r2SCAN+rVV10 predicts that Cu in an interstitial position in Zr<sub>2</sub>InLiS<sub>6</sub> in I4<sub>1</sub>/amd, No. 141 (remark: may include the filling of a band) has a binding energy of a single interstitial Cu atom of 0.22 eV. DFT-r2SCAN predicts that Cu in an interstitial position in MgO (remark: may include the filling of a band) has a binding energy of a single interstitial Cu atom of -9.69 eV. DFT-r2SCAN gives interstitial Cu in CaCrO4 in I41/amd a binding energy of a single interstitial Cu atom of -1.06 eV, an effective volume of one added copper atom of 7.5 Å^3 and a change in total cell magnetisation on addition of one copper atom of 1 Bohr magnetons. DFT-r2SCAN predicts that interstitial Cu in Pb2GeO6 in Pbcn (remark: may include the filling of a band) has a binding energy of a single interstitial Cu atom of -0.07 eV.